- ordered TiSi0.75Ge0.25 (space group P2/m), neutral missing Ti atom (site 2 of 5), periodic cell with 32 atoms: DFT (PBE) density of states within about 0.4 eV of the Fermi energy 0.665 states/eV per atom
- WC-type MoN, Mo-site W, 25% W doping: DFT-LDA density of states within about 0.4 eV of the Fermi energy 0.520 states/eV per atom